Relaxed structures from a DFT study of Cd on In's site at the In core of the 30° Shockley partial in InP (F-43m)

They can include metastable forms and reference structures, such as a clean host or a free molecule. Learned potentials proposed many of the starting structures, and made any amorphous part.

The defect in the dipole's cell (CdIn287P288), relaxed in r2SCAN:
576
Lattice="22.3452 -20.4671 0.9988 21.172 20.4671 -0.9253 0 0 16.707" pbc="T T T"
P 13.006 9.787 -0.4
P 27.514 9.778 -0.252
In 15.433 10.631 -0.277
In 29.91 10.64 -0.341
P 15.463 13.196 -0.258
P 17.897 6.386 -0.224
P 25.145 6.371 -0.187
In 20.314 7.226 -0.186
In 27.547 7.225 -0.242
P 20.285 9.781 -0.207
In 22.698 10.627 -0.2
P 22.699 13.184 -0.166
In 17.888 14.042 -0.179
In 25.105 14.035 -0.198
P 22.811 2.965 -0.098
In 17.97 3.834 -0.148
In 25.213 3.816 -0.117
P 17.961 16.601 -0.094
P 25.13 16.59 -0.118
In 20.385 17.47 -0.066
In 15.861 0.441 0.041
In 22.945 0.412 0.035
P 13.523 -0.48 0.144
In 20.702 -2.985 0.176
In 13.549 -3.034 0.296
In 27.98 -2.995 0.255
P 30.524 -7.238 0.401
P 32.967 -3.756 0.392
In 11.177 -6.565 0.485
In 32.943 -6.338 0.497
P 11.227 -4.051 0.496
P 8.739 -7.286 0.62
In 6.347 -3.006 0.738
In 35.408 -2.927 0.834
P 6.391 -0.444 0.871
In 4.058 0.468 0.987
P 42.938 -0.437 1.081
In 40.541 0.426 1.132
P 35.595 -0.383 1.213
P 4.406 3.002 1.242
In 6.86 3.831 1.306
P 6.921 6.387 1.422
In 35.921 3.886 1.499
P 9.974 -0.638 1.637
P 35.969 6.436 1.551
In 9.361 7.201 1.621
P 11.893 2.921 1.721
P 33.512 3.134 1.689
In 31.137 7.303 1.719
P 31.129 9.843 1.738
In 11.794 10.666 1.671
In 14.303 3.823 1.849
P 14.245 6.381 1.768
P 28.76 6.389 1.841
P 16.654 9.785 1.821
In 26.311 10.628 1.844
In 28.821 3.831 1.912
P 21.527 6.375 1.91
In 16.669 7.226 1.853
In 23.937 7.222 1.901
P 23.905 9.778 1.886
In 19.074 10.631 1.879
P 19.092 13.19 1.911
P 26.305 13.183 1.876
In 21.506 14.044 1.931
P 31.249 -0.457 2.028
P 19.187 2.975 1.962
P 26.427 2.968 1.977
In 21.598 3.82 1.981
P 21.566 16.602 2.018
In 23.977 17.469 1.996
P 24.163 -0.446 2.133
In 12.245 0.41 2.146
In 19.354 0.426 2.143
In 26.554 0.415 2.115
In 21.932 -16.62 2.239
P 16.953 -0.427 2.191
P 19.522 -17.484 2.28
P 22.004 -14.063 2.331
In 24.421 -13.213 2.34
In 21.992 -6.395 2.344
P 21.924 -3.84 2.27
In 17.104 -2.979 2.303
In 24.335 -2.998 2.282
In 33.496 0.664 2.312
In 17.2 -13.19 2.391
P 24.442 -10.654 2.373
P 17.201 -10.638 2.424
In 19.609 -9.793 2.375
In 26.864 -9.812 2.42
P 26.852 -7.253 2.391
P 19.581 -7.239 2.36
In 14.754 -6.401 2.449
P 14.71 -3.846 2.41
P 29.226 -3.846 2.371
In 31.642 -2.96 2.412
In 29.273 -6.405 2.468
In 9.962 -3.102 2.479
P 31.727 -10.689 2.566
In 12.374 -9.811 2.568
P 12.357 -7.263 2.611
P 34.162 -7.224 2.609
In 7.533 -6.437 2.717
In 36.596 -6.402 2.819
P 7.559 -3.886 2.776
In 7.822 0.428 2.804
P 36.656 -3.838 2.899
In 39.104 -3.01 3.001
P 2.969 -0.439 3.092
In 0.581 0.436 3.139
P 39.359 -0.459 3.209
In 36.972 0.381 3.287
P 8.134 2.928 3.377
P 37.096 2.96 3.55
In 10.592 3.722 3.749
P 10.584 6.307 3.731
In 34.776 7.274 3.656
In 32.38 3.99 3.814
P 32.348 6.516 3.802
In 13.001 7.209 3.838
P 13.006 9.784 3.777
In 29.922 10.664 3.838
In 27.554 7.239 3.93
P 27.524 9.793 3.925
In 15.431 10.631 3.899
P 15.458 13.196 3.916
P 15.528 2.97 3.975
P 30.04 2.969 3.986
In 17.953 3.817 4.033
P 17.888 6.374 3.954
P 25.152 6.379 3.99
In 20.306 7.222 3.991
P 20.286 9.781 3.969
In 22.699 10.633 3.976
P 22.713 13.193 4.01
In 17.883 14.037 4.002
In 25.123 14.052 3.978
P 22.82 2.97 4.078
In 25.22 3.823 4.057
P 17.947 16.597 4.093
P 25.188 16.614 4.058
In 20.368 17.462 4.115
P 27.742 -0.453 4.23
P 20.586 -0.437 4.223
In 15.662 0.425 4.24
In 22.979 0.419 4.216
In 30.129 0.393 4.163
P 23.128 -17.475 4.324
In 25.551 -16.613 4.335
In 18.317 -16.624 4.378
P 25.628 -14.056 4.432
In 20.798 -13.207 4.425
P 23.207 -7.244 4.439
P 18.319 -3.84 4.385
P 25.562 -3.849 4.388
In 20.72 -2.989 4.355
In 27.979 -2.999 4.432
P 13.223 -0.435 4.371
P 18.389 -14.063 4.465
In 28.054 -13.212 4.501
P 20.812 -10.648 4.461
P 28.09 -10.649 4.52
In 16.003 -9.795 4.524
In 23.227 -9.801 4.458
P 15.976 -7.246 4.519
In 18.379 -6.393 4.452
In 25.626 -6.405 4.468
In 13.477 -2.984 4.477
P 13.603 -10.652 4.62
In 30.518 -9.802 4.634
P 30.532 -7.226 4.574
P 32.987 -3.732 4.555
In 11.113 -6.354 4.672
In 32.95 -6.32 4.666
P 11.059 -3.765 4.69
P 8.732 -7.253 4.799
In 6.433 -3 4.907
In 35.457 -2.979 4.999
P 6.732 -0.44 4.997
In 4.288 0.428 5.131
In 33.601 0.657 5.122
P 42.888 -0.445 5.274
In 40.506 0.431 5.332
P 35.848 -0.472 5.431
P 4.442 2.982 5.407
In 6.883 3.815 5.461
P 6.932 6.378 5.585
In 35.96 3.908 5.653
P 35.983 6.451 5.731
In 9.365 7.203 5.788
In 11.794 10.668 5.843
P 11.842 2.885 5.927
P 33.577 3.104 5.872
P 14.231 6.358 5.949
In 31.139 7.301 5.905
P 31.13 9.841 5.917
In 14.273 3.793 6.038
In 28.819 3.834 6.05
P 28.76 6.391 6.014
In 16.657 7.215 6.029
P 16.649 9.777 5.996
In 26.307 10.624 6.019
P 19.191 2.975 6.134
P 21.526 6.376 6.084
In 23.935 7.223 6.074
P 23.901 9.778 6.062
In 19.07 10.626 6.055
P 19.093 13.186 6.087
P 26.297 13.177 6.059
In 21.508 14.043 6.103
P 31.498 -0.373 6.246
P 26.428 2.969 6.152
In 21.6 3.822 6.153
P 21.572 16.603 6.186
In 23.983 17.478 6.155
P 16.969 -0.436 6.288
P 24.172 -0.443 6.327
In 19.363 0.426 6.28
In 26.564 0.417 6.308
In 21.927 -16.613 6.417
P 19.516 -17.479 6.454
P 22.001 -14.056 6.507
In 24.417 -13.199 6.517
P 24.446 -10.641 6.549
P 19.584 -7.234 6.545
In 21.996 -6.392 6.525
P 14.71 -3.856 6.536
P 21.93 -3.837 6.457
P 29.261 -3.818 6.54
In 17.102 -2.987 6.459
In 24.342 -2.995 6.463
In 17.215 -13.182 6.566
P 17.206 -10.631 6.609
In 19.615 -9.788 6.556
In 26.87 -9.799 6.599
P 26.866 -7.236 6.566
In 14.758 -6.409 6.605
In 29.291 -6.384 6.641
In 31.679 -2.912 6.578
In 12.101 0.401 6.566
P 31.728 -10.687 6.74
In 12.375 -9.819 6.699
P 12.359 -7.273 6.698
P 34.161 -7.221 6.781
In 7.526 -6.449 6.909
In 9.926 -3.098 6.918
In 36.599 -6.42 7.005
P 7.527 -3.903 6.999
P 36.661 -3.858 7.094
In 39.101 -3.005 7.19
P 2.999 -0.427 7.186
In 7.679 0.447 7.229
In 0.604 0.437 7.269
P 39.353 -0.452 7.433
In 36.99 0.464 7.501
P 8.089 2.965 7.579
P 9.93 -0.628 7.745
P 37.119 3.011 7.729
In 34.771 7.299 7.827
In 10.561 3.742 7.943
In 32.366 3.932 7.945
P 10.575 6.322 7.909
P 32.362 6.472 7.972
In 12.996 7.213 8.014
P 13.005 9.787 7.951
In 29.908 10.643 8.017
P 15.556 2.974 8.148
P 17.894 6.388 8.13
In 27.544 7.226 8.105
P 20.284 9.783 8.147
P 27.512 9.778 8.101
In 15.434 10.625 8.078
P 15.466 13.189 8.099
P 30.016 3.005 8.16
In 17.968 3.836 8.204
In 25.212 3.821 8.23
P 25.142 6.375 8.166
In 20.312 7.227 8.166
In 22.696 10.629 8.153
P 22.698 13.185 8.189
In 17.89 14.039 8.178
In 25.103 14.036 8.155
P 25.129 16.591 8.237
In 30.201 0.46 8.284
P 22.811 2.967 8.254
P 17.964 16.6 8.27
In 20.389 17.468 8.292
P 20.543 -0.431 8.403
P 27.822 -0.438 8.393
In 15.858 0.442 8.394
In 22.947 0.415 8.394
P 23.136 -17.474 8.492
In 25.561 -16.614 8.495
In 20.704 -2.983 8.53
P 13.521 -0.481 8.497
In 18.352 -16.608 8.563
P 18.399 -14.052 8.645
P 25.631 -14.057 8.598
In 20.808 -13.199 8.605
P 20.822 -10.642 8.639
In 23.236 -9.794 8.637
P 23.22 -7.237 8.616
In 18.365 -6.386 8.629
In 25.638 -6.394 8.644
P 18.297 -3.83 8.563
P 25.586 -3.835 8.564
In 13.548 -3.034 8.649
In 28.007 -2.991 8.604
In 28.061 -13.223 8.668
P 28.091 -10.656 8.694
In 15.989 -9.787 8.701
P 15.957 -7.233 8.7
P 32.969 -3.749 8.733
P 13.577 -10.618 8.797
In 30.517 -9.807 8.81
P 30.527 -7.23 8.751
In 11.176 -6.565 8.838
In 32.947 -6.34 8.845
P 11.226 -4.051 8.849
P 8.738 -7.284 8.976
In 6.346 -3.005 9.092
In 35.42 -3.009 9.169
P 6.391 -0.443 9.226
In 4.058 0.469 9.344
P 42.958 -0.44 9.449
P 35.727 -0.45 9.548
In 40.57 0.432 9.513
P 4.405 3.003 9.595
In 6.859 3.831 9.659
In 35.99 3.924 9.84
P 6.921 6.388 9.775
P 35.976 6.461 9.901
P 9.973 -0.638 9.99
In 33.56 0.677 9.98
In 9.36 7.201 9.974
In 11.794 10.664 10.023
P 11.892 2.921 10.074
P 33.566 3.162 10.065
P 14.244 6.381 10.121
In 31.144 7.29 10.069
P 31.132 9.832 10.089
In 14.302 3.824 10.203
In 28.806 3.844 10.248
P 28.76 6.396 10.191
In 16.668 7.226 10.209
P 16.653 9.786 10.179
P 23.903 9.78 10.239
In 19.073 10.63 10.235
In 26.309 10.629 10.196
P 26.304 13.183 10.229
P 19.184 2.975 10.313
P 26.422 2.969 10.323
In 21.595 3.823 10.331
P 21.524 6.377 10.262
In 23.933 7.225 10.253
P 19.091 13.19 10.269
In 21.506 14.043 10.287
P 21.566 16.601 10.377
In 23.978 17.468 10.352
P 16.948 -0.427 10.543
P 24.188 -0.441 10.48
P 31.386 -0.429 10.461
In 12.244 0.411 10.5
In 19.348 0.427 10.494
In 26.586 0.418 10.461
P 19.534 -17.477 10.64
In 21.944 -16.615 10.596
P 21.933 -3.835 10.622
In 24.345 -2.993 10.634
P 22.009 -14.057 10.685
In 17.215 -13.179 10.744
In 24.426 -13.207 10.693
P 24.449 -10.647 10.726
In 19.615 -9.787 10.728
P 19.586 -7.233 10.712
P 26.864 -7.24 10.744
In 21.998 -6.39 10.696
P 29.256 -3.823 10.727
In 17.103 -2.979 10.656
P 17.205 -10.63 10.777
In 26.87 -9.803 10.774
In 14.753 -6.402 10.801
In 29.288 -6.392 10.823
P 14.709 -3.847 10.763
In 9.962 -3.101 10.833
In 31.693 -2.985 10.794
P 31.726 -10.689 10.919
In 12.375 -9.813 10.919
P 12.357 -7.266 10.963
P 34.16 -7.225 10.962
In 7.532 -6.435 11.071
P 7.559 -3.885 11.13
In 36.596 -6.414 11.177
In 7.823 0.429 11.158
P 36.651 -3.849 11.262
In 39.095 -3.007 11.357
P 2.973 -0.44 11.452
In 0.587 0.436 11.508
P 39.322 -0.447 11.563
In 36.959 0.463 11.681
P 8.134 2.929 11.731
P 37.107 3.016 11.92
In 34.776 7.273 12.016
In 10.593 3.722 12.103
P 10.584 6.307 12.084
P 32.355 6.483 12.145
P 13.005 9.784 12.131
In 32.34 3.952 12.201
In 13.001 7.209 12.192
In 29.923 10.662 12.187
P 15.527 2.97 12.328
P 29.999 2.991 12.341
P 17.888 6.374 12.309
P 25.149 6.381 12.34
In 20.306 7.222 12.345
In 27.549 7.242 12.282
P 20.286 9.78 12.324
P 27.523 9.796 12.276
In 15.43 10.634 12.257
In 22.699 10.632 12.331
P 15.454 13.2 12.28
In 25.123 14.051 12.332
P 22.815 2.97 12.426
In 17.953 3.817 12.387
In 25.212 3.826 12.405
P 22.715 13.192 12.365
In 17.879 14.042 12.356
P 17.939 16.603 12.449
P 25.19 16.612 12.412
In 20.363 17.462 12.471
P 20.584 -0.438 12.568
P 27.778 -0.448 12.57
In 15.661 0.425 12.594
In 22.975 0.419 12.554
In 30.155 0.447 12.561
P 23.13 -17.474 12.683
In 18.344 -16.608 12.741
In 25.552 -16.613 12.691
P 18.319 -3.84 12.736
P 25.571 -3.842 12.74
In 20.72 -2.989 12.705
P 13.222 -0.436 12.724
P 18.395 -14.05 12.822
P 25.627 -14.056 12.787
In 20.806 -13.2 12.78
P 20.816 -10.642 12.815
In 23.231 -9.797 12.811
P 23.211 -7.239 12.792
In 18.378 -6.393 12.804
In 25.63 -6.401 12.821
In 13.477 -2.985 12.83
In 27.991 -2.999 12.791
In 28.054 -13.213 12.855
P 28.088 -10.65 12.873
In 16.002 -9.796 12.878
P 15.975 -7.247 12.872
P 30.527 -7.232 12.931
P 32.983 -3.755 12.938
P 13.6 -10.654 12.972
In 30.516 -9.806 12.987
In 11.114 -6.356 13.025
In 32.948 -6.341 13.029
P 11.059 -3.767 13.043
P 8.732 -7.255 13.15
In 6.434 -2.999 13.261
In 35.444 -2.969 13.353
P 6.736 -0.44 13.352
In 4.292 0.427 13.488
P 42.866 -0.443 13.628
P 35.709 -0.442 13.693
In 40.477 0.428 13.695
P 4.444 2.981 13.763
In 6.884 3.815 13.816
P 6.932 6.377 13.938
In 35.945 3.932 14.035
P 35.982 6.471 14.095
In 9.365 7.201 14.142
Cd 33.541 0.655 14.222
P 33.56 3.146 14.239
In 11.794 10.664 14.2
P 11.843 2.885 14.281
P 14.231 6.358 14.303
In 31.143 7.295 14.25
P 31.13 9.836 14.262
In 14.274 3.793 14.392
In 28.792 3.848 14.429
P 21.527 6.375 14.438
P 28.756 6.4 14.365
In 16.657 7.215 14.384
In 23.936 7.221 14.43
P 16.649 9.777 14.351
P 23.903 9.776 14.415
In 19.07 10.626 14.409
In 26.308 10.623 14.374
P 19.093 13.187 14.438
P 26.299 13.175 14.412
P 19.192 2.974 14.487
P 26.41 2.966 14.499
In 21.602 3.82 14.507
In 21.508 14.043 14.457
P 21.571 16.602 14.538
In 23.982 17.477 14.508
P 16.97 -0.437 14.64
P 31.364 -0.443 14.643
In 19.364 0.424 14.63
In 26.544 0.413 14.637
P 24.155 -0.447 14.662
P 19.513 -17.483 14.819
In 21.925 -16.615 14.776
P 21.926 -3.839 14.807
In 17.102 -2.988 14.811
In 24.337 -2.998 14.813
P 21.998 -14.059 14.863
In 17.216 -13.174 14.926
In 24.414 -13.203 14.872
P 24.441 -10.647 14.903
In 19.615 -9.787 14.91
P 19.583 -7.233 14.898
P 26.854 -7.249 14.922
In 21.994 -6.393 14.877
P 14.71 -3.856 14.889
P 29.234 -3.846 14.905
In 12.103 0.4 14.92
P 17.206 -10.625 14.964
In 26.863 -9.809 14.954
In 14.758 -6.409 14.959
In 29.276 -6.406 15.002
In 31.652 -2.963 14.964
P 31.727 -10.69 15.093
In 12.375 -9.82 15.054
P 12.359 -7.274 15.051
P 34.159 -7.227 15.143
In 7.527 -6.45 15.26
In 9.927 -3.099 15.271
In 36.589 -6.399 15.363
P 7.529 -3.905 15.352
P 36.636 -3.835 15.461
In 39.079 -2.999 15.543
P 2.995 -0.427 15.537
In 0.598 0.435 15.618
In 7.682 0.447 15.584
P 39.27 -0.441 15.772
In 36.874 0.443 15.845
P 8.09 2.965 15.933
P 9.932 -0.629 16.099
P 37.091 2.997 16.092
In 34.76 7.298 16.197
In 10.562 3.742 16.297
In 32.344 3.946 16.32
P 10.575 6.322 16.263
P 32.346 6.488 16.329
In 12.997 7.213 16.369
P 15.559 2.974 16.502
P 29.994 2.998 16.508
In 30.101 0.446 16.646
P 27.732 -0.451 16.738
P 23.136 -17.477 16.847
In 25.56 -16.617 16.849
P 20.541 -0.433 16.754
In 18.322 -16.618 16.92
P 18.296 -3.831 16.916
P 25.564 -3.848 16.917
P 18.391 -14.06 17.001
P 25.63 -14.06 16.952
In 20.8 -13.206 16.96
In 28.06 -13.227 17.022
P 28.089 -10.662 17.048
P 20.815 -10.649 16.993
In 23.229 -9.802 16.991
P 23.209 -7.245 16.97
In 18.364 -6.387 16.983
In 25.626 -6.404 16.999
In 15.987 -9.787 17.058
P 15.956 -7.233 17.054
P 13.575 -10.617 17.154
In 30.516 -9.812 17.164
